Calculations on SeSi₂ in No. 18 with HSE06 yield a calculated electronic band gap of 0.6 eV. With HSE06, we obtain for Dy₄MgS₇ in No. 8 (remark: 4f levels left out) a calculated electronic band gap of 1.7 eV. Calculations on Sr3CuNb2O9 in C2/m with r²SCAN yield a calculated electronic band gap of 1.4 eV. Calculations on Cd₄SSeTe₂ in No. 82 with G0W0 with spin-orbit coupling yield a calculated electronic band gap of 1.6 eV. With HSE06, we obtain for NaYP4O12 in C2/c a calculated electronic band gap of 7.4 eV. Calculations on ZnInAlTe4 in I-4 with r²SCAN yield a calculated electronic band gap of 1.6 eV. With r²SCAN, we obtain for CdCu₂PbS₃Se in No. 8 a calculated electronic band gap of 0.0 eV. Calculations on trirutile-type lithium hexafluorotitanate with r2SCAN0 yield a calculated electronic band gap of 8.1 eV. Calculations on SbO(PO4) in P212121 with HSE06 yield a calculated electronic band gap of 4.7 eV. With DD-RSH-CAM with spin-orbit coupling, we obtain for Ba₂Bi₂O₅ in No. 14 a calculated electronic band gap of 3.4 eV. Calculations on Cu₃Ga₃Se₈Si in No. 81 with HSE06 yield a calculated electronic band gap of 2.0 eV. With HSE06, we obtain for CrInO₆Te in No. 150 a calculated electronic band gap of 3.4 eV. Calculations on Mg2HgZn2Se5 in I-4m2 with r2SCANh yield a calculated electronic band gap of 1.9 eV. Calculations on hexagonal H₃O₃Sm with HSE06+D3 (remark: 4f levels left out) yield a calculated electronic band gap of 5.5 eV. With HSE06, we obtain for BaCu₂O₂ in No. 141 a calculated electronic band gap of 2.6 eV. Calculations on perovskite lanthanum yttrium oxide with HSE06 yield a calculated electronic band gap of 6.3 eV. With HSE06, we obtain for CsYP4O12 in C2/c a calculated electronic band gap of 7.6 eV. Calculations on AuCdCuSiTe₄ in No. 82 with HSE06+D3 yield a calculated electronic band gap of 1.1 eV. Measurements on SnO2 (P42/mnm) find a band gap of 3.59 eV (rutile, direct forbidden). With G0W0 with spin-orbit coupling, we obtain for rutile tin dioxide in No. 136 a calculated electronic band gap of 3.3 eV. Calculations on In₃Sb₂Te in No. 71 with r2SCAN+rVV10 yield a calculated electronic band gap of 0.0 eV. Calculations on PrTl₂ in No. 65 with r²SCAN (remark: 4f levels left out) yield a calculated electronic band gap of 0.0 eV. Measurements on Ag2HgS4Sn (Pmn21) find a band gap of 1.32 eV (wurtzite-stannite). With HSE06, we obtain for Ag₂HgS₄Sn in No. 31 a calculated electronic band gap of 1.0 eV. Experiment gives AuLu (Pm-3m) a band gap of 0 eV (CsCl type, a metal, no gap). Calculations on B2 AuLu in No. 221 with r²SCAN yield a calculated electronic band gap of 0.0 eV. With r²SCAN, we obtain for IrOsScZr in No. 216 a calculated electronic band gap of 0.0 eV. Calculations on HgMgSe₄Zn₂ in No. 121 with DD-RSH-CAM with spin-orbit coupling yield a calculated electronic band gap of 2.3 eV. Calculations on As₄BeCdGe₂ in No. 82 with HSE06 yield a calculated electronic band gap of 1.0 eV. Calculations on CdMg₂Se₅Zn₂ in No. 44 with HSE06 yield a calculated electronic band gap of 2.5 eV. With r2SCAN+rVV10, we obtain for Ga₂Sb₂Te₅ in No. 164 a calculated electronic band gap of 0.0 eV. Calculations on double perovskite La₂LiNbO₆ with HSE06 yield a calculated electronic band gap of 5.2 eV. Calculations on Al₄GeO₈ in No. 12 with HSE06 yield a calculated electronic band gap of 5.9 eV. Calculations on CdCu₂SSiTe₃ in No. 8 with DD-r2SCANH with spin-orbit coupling yield a calculated electronic band gap of 1.2 eV. Calculations on ullmannite-type IrSSb with DD-r2SCANH with spin-orbit coupling yield a calculated electronic band gap of 1.9 eV.